First-principles data

gas-phase ion-pair formation e⁻ + SnCl2(OMe2) → SnCl2⁻ + Me2O⁺ + e⁻ by ωB97M-V//ωB97X-D3(BJ) (remark: not checked against measurements) → 0 K thermochemical limit for the reaction 8.89 eV
electron-induced loss of a singly charged fluorine cation from gas-phase ZrFCl3 leaving neutral ZrCl3 and 2 free electrons by B2GP-PLYP-D3(BJ)//ωB97X-D3(BJ) (remark: not checked against measurements) → 0 K thermochemical limit for the reaction 23.87 eV
dissociative ionization of gaseous RuS by electron impact to form Ru⁺ + S + 2 e⁻ by PBE0-D3(BJ)//ωB97X-D3(BJ) (remark: not checked against measurements; includes a large, rough spin-orbit shift; an atom's spin-orbit lowering may be too small) → 0 K thermochemical limit for the reaction 11.32 eV
polar dissociation of an isolated W(CO)5(NH3) molecule to W(CO)4(NH3)⁻ and CO⁺ by electron impact by PBE0-D3(BJ)//ωB97X-D3(BJ) (remark: not checked against measurements) → 0 K thermochemical limit for the reaction 14.57 eV
gas-phase dissociative ionization e⁻ + InH2(hmds) → InH(hmds)⁺ + H + 2 e⁻, hmds: bis(trimethylsilyl)amido by PBE0-D3(BJ)//ωB97X-D3(BJ) (remark: not checked against measurements) → 0 K thermochemical limit for the reaction 8.71 eV
gas-phase dissociative electron attachment e⁻ + SH(OiPr) → S(OiPr) + H⁻ by CCSD(T)//ωB97X-D3(BJ) (remark: not checked against measurements) → 0 K thermochemical limit for the reaction 2.51 eV
gas-phase ion-pair formation e⁻ + PhEt → C8H9⁺ (SMILES C[CH]c1ccccc1) + H⁻ + e⁻, parent molecule: ethylbenzene by PBE0-D3(BJ)//ωB97X-D3(BJ) (remark: not checked against measurements) → 0 K thermochemical limit for the reaction 9.73 eV
the gas-phase ion-pair formation e⁻ + AsH2(NH2) → AsH(NH2)⁺ + H⁻ + e⁻ by PBE0-D3(BJ)//ωB97X-D3(BJ) (remark: not checked against measurements) → 0 K thermochemical limit for the reaction 9.66 eV
the gas-phase ion-pair formation e⁻ + MeN=CH2 → CH2NCH2⁺ + H⁻ + e⁻, parent molecule: N-methylmethanimine by B2GP-PLYP-D3(BJ)//ωB97X-D3(BJ) (remark: not checked against measurements) → 0 K thermochemical limit for the reaction 9.96 eV
the gas-phase dissociative ionization e⁻ + ZnMe(O2CH) → ZnMe⁺ + O2CH + 2 e⁻ by ωB97M-V//ωB97X-D3(BJ) (remark: not checked against measurements) → 0 K thermochemical limit for the reaction 11.93 eV
gas-phase dissociative ionization e⁻ + Rh(hfac) → Rh + hfac⁺ (rearranged) + 2 e⁻, hfac: hexafluoroacetylacetonato by r²SCAN-D4//ωB97X-D3(BJ) (remark: not checked against measurements; a ground state's spin is unsure; an atom's spin-orbit lowering may be too small) → 0 K thermochemical limit for the reaction 13.84 eV
the gas-phase dissociative ionization e⁻ + MnCpF → MnCp⁺ + F + 2 e⁻ by ωB97M-V//ωB97X-D3(BJ) (remark: not checked against measurements) → 0 K thermochemical limit for the reaction 12.17 eV
gas-phase ion-pair formation e⁻ + Nb(NtBu)Cl → Nb(NtBu)⁺ + Cl⁻ + e⁻ by B2GP-PLYP-D3(BJ)//ωB97X-D3(BJ) (remark: not checked against measurements) → 0 K thermochemical limit for the reaction 7.69 eV
electron-impact ion-pair formation from gas-phase SnHCl giving SnH⁺ and Cl⁻ by ωB97M-V//ωB97X-D3(BJ) (remark: not checked against measurements) → 0 K thermochemical limit for the reaction 7.53 eV
the gas-phase dissociative ionization e⁻ + Ir(SiH3) → Ir⁺ + SiH3 + 2 e⁻ by PBE0-D3(BJ)//ωB97X-D3(BJ) (remark: not checked against measurements; a ground state's spin is unsure) → 0 K thermochemical limit for the reaction 11.88 eV
gas-phase dissociative electron attachment e⁻ + NEt3 → CH3CH2N(CH2)CH2CH3⁻ + CH3, parent molecule: triethylamine by B2GP-PLYP-D3(BJ)//ωB97X-D3(BJ) (remark: not checked against measurements) → 0 K thermochemical limit for the reaction 3.50 eV
GaI2 + F⁻ channel of DEA to gaseous GaFI2 by B2GP-PLYP-D3(BJ)//ωB97X-D3(BJ) (remark: not checked against measurements) → 0 K thermochemical limit for the reaction 1.68 eV
gas-phase dissociative ionization e⁻ + SnMe3(OH) → SnMe3⁺ + OH + 2 e⁻ by CCSD(T)//ωB97X-D3(BJ) (remark: not checked against measurements) → 0 K thermochemical limit for the reaction 10.52 eV
the gas-phase dissociative electron attachment e⁻ + BCl2(dmae) → BCl2⁻ + dmae, dmae: 2-dimethylaminoethoxo by r²SCAN-D4//ωB97X-D3(BJ) (remark: not checked against measurements) → 0 K thermochemical limit for the reaction 4.66 eV
the gas-phase dissociative electron attachment e⁻ + CF3CH2OH → OCH2CF3 + H⁻, parent molecule: 2,2,2-trifluoroethanol by B2GP-PLYP-D3(BJ)//ωB97X-D3(BJ) (remark: not checked against measurements) → 0 K thermochemical limit for the reaction 3.93 eV
the gas-phase dissociative ionization e⁻ + Ga(allyl)2 → Ga(allyl) + allyl⁺ + 2 e⁻ by PBE0-D3(BJ)//ωB97X-D3(BJ) (remark: not checked against measurements) → 0 K thermochemical limit for the reaction 8.78 eV
gas-phase dissociative ionization e⁻ + GaMe(OH2) → Ga(OH2)⁺ + CH3 + 2 e⁻ by PBE0-D3(BJ)//ωB97X-D3(BJ) (remark: not checked against measurements) → 0 K thermochemical limit for the reaction 7.76 eV
the gas-phase dissociative ionization e⁻ + WCl5(NCMe) → WCl5 + MeCN⁺ + 2 e⁻, NCMe: acetonitrile by B2GP-PLYP-D3(BJ)//ωB97X-D3(BJ) (remark: not checked against measurements) → 0 K thermochemical limit for the reaction 12.97 eV
electron-impact ion-pair formation from gas-phase CCl2Br giving CClBr⁺ and Cl⁻ by CCSD(T)//ωB97X-D3(BJ) (remark: not checked against measurements) → 0 K thermochemical limit for the reaction 8.31 eV
SiH3N⁻ formation through loss of neutral SiH3 in DEA to gaseous NSi2H6, parent molecule: disilylaminyl radical by CCSD(T)//ωB97X-D3(BJ) (remark: not checked against measurements) → 0 K thermochemical limit for the reaction 2.39 eV
gas-phase dissociative ionization e⁻ + InCl(NMe3) → In(NMe3)⁺ + Cl + 2 e⁻ by PBE0-D3(BJ)//ωB97X-D3(BJ) (remark: not checked against measurements) → 0 K thermochemical limit for the reaction 9.31 eV
gas-phase dissociative ionization e⁻ + Ir(acac)(CO) → Ir(acac) + CO⁺ + 2 e⁻, acac: acetylacetonato by r²SCAN-D4//ωB97X-D3(BJ) (remark: not checked against measurements) → 0 K thermochemical limit for the reaction 17.27 eV
electron-induced loss of a singly charged fluorine cation from gas-phase CF3CHF leaving neutral C2HF3 and 2 free electrons, parent molecule: 1,2,2,2-tetrafluoroethyl radical by PBE0-D3(BJ)//ωB97X-D3(BJ) (remark: not checked against measurements) → 0 K thermochemical limit for the reaction 20.37 eV
gas-phase dissociative ionization e⁻ + SnH2(NMe2)2 → SnH(NMe2)2 + H⁺ + 2 e⁻ by B2GP-PLYP-D3(BJ)//ωB97X-D3(BJ) (remark: not checked against measurements) → 0 K thermochemical limit for the reaction 16.44 eV
gas-phase dissociative ionization e⁻ + ZnEtI → ZnI⁺ + C2H5 + 2 e⁻ by B2GP-PLYP-D3(BJ)//ωB97X-D3(BJ) (remark: not checked against measurements) → 0 K thermochemical limit for the reaction 11.03 eV
RhBr⁻ formation through loss of neutral CO in DEA to gaseous RhBr(CO) by r²SCAN-D4//ωB97X-D3(BJ) (remark: not checked against measurements) → 0 K thermochemical limit for the reaction 0.61 eV
electron-induced dipolar dissociation of gaseous CHF=CF into H⁻ and C2F2⁺, parent molecule: 1,2-difluorovinyl radical by ωB97M-V//ωB97X-D3(BJ) (remark: not checked against measurements) → 0 K thermochemical limit for the reaction 12.78 eV